Calculated properties

clean W(110) surface, full inhibitor layer of imidazole (bound by imidazole → C3H3N2* + ½ H2), A = 1.48 nm², θ = 6.1 molecules nm⁻² | r2SCAN+rVV10 | mean length of the C-W bonds to the surface: 2.29 Å | mean length of the N-W bonds to the surface: 2.24 Å | mean Bader charge of a molecule's largest adsorbed fragment: -0.74 e | change in the cell's dipole moment from the uninhibited surface (positive if its positive end points outward): 2.59 e Å